Calculated properties

crystal & system & method & remark & Na–O distance for the scissile bond (attacked to departing atom) [Å] & Na–H distance (attacked atom to the molecule's attacking atom) [Å] & distance between the molecule's attacking and transferred hydrogen atoms [Å] & O(leaving)–H(transferred) distance [Å] \\
\hline
Na$_{2}$Si$_{2}$O$_{5}$ glass & reaction Na-O + H2 → Na-H + H-O of one molecule with one Na-O bond, at one 2.23 Å bond picked as typical, with the attacked Na bonded to 5 O, and the leaving O to 1 Si and 3 Na at angles of 97°, 97° and 134° to the bond, in the product & r2SCAN+rVV10 & a learned potential made the glass; other bonds change too; the attacked bond doesn't fully break & 2.43 & 2.18 & 3.80 & 1.01 \\